rhombohedral AlAg [R-3m], (11-20) surface, 10.2-Å-thick slab
functional: EAM (force field)
surface energy: 1.1 J/m2

cubic PbAg [Pm-3m]
functional: GGA-PBE
density of electronic states g(E) within roughly 0.4 eV on either side of the Fermi level: 0.352 states/eV per atom
mixing energy relative to Pb and Ag in the Im-3m structure: 59.78 meV atom⁻¹

orthorhombic Ti3WO8 [C222]
functional: GGA-PBEsol
mean atomic volume: 12 Å³/atom

rhombohedral SnTiCd2O6 [R3]
functional: r²SCAN
mean atomic volume: 13 Å³/atom